1. L12 Pt₃Ag (Pm3̄m, cubic): LDA near-Fermi-level density of states (DOS, window half-width ≈ 0.2 eV) 0.910 states/eV per atom
2. HfNbV₂N₄ (P3m1, trigonal): vdW-DF3-opt1 (remark: doubtful: the average over energy may be far from the value at the Fermi level itself, and can even change the other way) near-Fermi-level density of states (DOS, window half-width ≈ 0.2 eV) 0.306 states/eV per atom
3. InB₄NSb₄ (R3m, rhombohedral): r2SCAN+SOC near-Fermi-level density of states (DOS, window half-width ≈ 0.2 eV) 0.055 states/eV per atom
4. LaPdZn₂Si (Imm2, orthorhombic): HSE06 near-Fermi-level density of states (DOS, window half-width ≈ 0.2 eV) 0.373 states/eV per atom